First-principles data

PBEsol run on Rb3Li2I5 (Immm), (010) surface, 6.1 Å film finished: surface formation energy = 0.10 J m-2